Simulation summary

Formula	Space group	Case	Functional	Remark	Result	experiment
(10-10)-oriented TeO3 surface	R-3c, No. 167	d_slab = 4.3 Å	GGA-PBEsol	doubtful: the cells may differ in a second way, such as a distortion that only some of them made, so their differences needn't come from the stated change	ionization energy 8.91 eV	-
(001)-oriented CuIn2Sb2 surface	P2_1/c, No. 14	d_slab = 5.6 Å	HSE	-	work function 3.96 eV	-
In3Sb2	P-3m1	-	vdW-DF-cx	-	density of states within about 0.2 eV of the Fermi level 0.356 states/eV per atom	-
Na2LiTaS4	P-42m	-	r²SCAN	-	lattice constant a 6.865 Å; lattice constant c 6.096 Å	-
NbIrCo4	F-43m	neutral Nb vacancy, 24-atom cell	GGA-PBEsol	-	density of states within about 0.4 eV of the Fermi level 1.297 states/eV per atom; spin polarisation near the Fermi level -50.74 %; net spin moment of the cell 24.87 μB; largest spin moment on one atom 1.574 μB	-
K2AsHF6	P1	neutral F vacancy (site 5 of 6), 30-atom cell	HSE	doubtful	largest spin moment on one atom 0.207 μB	-
Mg2SiO4	Cmc2_1, No. 36	selenium-on-magnesium substitution (Se_Mg) (6-fold site), sublattice concentration 1/20	HSE	-	theoretical widest gap near the Fermi level 4.179 eV; theoretical gap between filled and empty levels 4.179 eV	undoped Mg2SiO4 (forsterite, olivine, Pnma): band gap 8.8 eV (approximate)
YPdNiIn	F-43m	(110) surface, 9.3 Å film	PBEsol+DMFT	-	largest lasting moment of a d shell in the paramagnet 0.091 μB; largest instantaneous moment of a d shell 0.982 μB; mass enhancement of the quasiparticles 1.165	-
MgPt2Ga	P63/mmc	neutral Ga vacancy, 32-atom cell	OFR2	-	density of states within about 0.4 eV of the Fermi level 0.397 states/eV per atom	-
Ga4PAs2Bi	P-4m2	-	r²SCAN	-	lattice constant a 4.081 Å; lattice constant c 11.59 Å; density 5.751 g/cm³; mean distance to the nearest neighbour 2.475 Å; mean distance from Bi to its 4 nearest neighbours 2.660 Å	-
Cu2Al3	P-3m1, No. 164	-	mBEEF	-	density of states within about 0.4 eV of the Fermi level 0.250 states/eV per atom	-
Ba2SnPbRh2Ge4	Amm2, No. 38	-	r²SCAN	-	transverse speed of sound in a polycrystal 2.148 km/s; elastic Debye temperature 249.8 K	-
Y2HfN3	I4/mmm, No. 139	bismuth-on-yttrium substitution (Bi_Y), sublattice concentration 1/10	r²SCAN	-	substitution energy 6.35 eV	-
Pd6Ge2Sb	P31m, No. 157	-	r²SCAN	-	lattice constant a 7.051 Å; lattice constant c 3.322 Å	-
Mg2LaZn3	P6/mmm, No. 191	copper-on-magnesium substitution (Cu_Mg), sublattice concentration 1/12	PET-MAD-S 1.6 (machine-learned potential)	-	substitution energy -0.18 eV	-
(110)-oriented Mg2Sc2Pd surface	I4/mmm, No. 139	d_slab = 4.6 Å	r²SCAN	-	mean distance to the nearest neighbour 2.765 Å; distance between the film's outermost nuclei 2.267 Å; shortest distance between two atoms 2.631 Å	-